When CdCu2GeTeSe3 in Cm is calculated with r2SCAN+SOC (remark: The undoped crystal's own electrons and holes change the coefficient by 10 μV/K or more up to 10¹⁸ per cm³ at 300 K, up to 10¹⁹ at 600 K and up to 10²⁰ at 900 K, and the second set's often at heavier doping and lower temperature too. Those values, of which some even have their sign reversed, hang on the gap, and on giving electrons and holes the same relaxation time. r2SCAN usually makes a gap too narrow. HSE06 gives these bands a gap of 0.72 eV), the undoped conductivity over relaxation time (300 K) is 0.11 ×10¹⁸ per Ω m s, the undoped conductivity over relaxation time (600 K) is 0.71 ×10¹⁸ per Ω m s and the undoped conductivity over relaxation time (900 K) is 1.9 ×10¹⁸ per Ω m s.
We ran HSE06+SOC on p-type transport in velikite (SnHgCu2S4) and found that its highest power factor over relaxation time (300 K) is 14 ×10¹⁰ W/(m K² s), its highest power factor over relaxation time (600 K) is 39 ×10¹⁰ W/(m K² s) and its highest power factor over relaxation time (900 K) is 68 ×10¹⁰ W/(m K² s).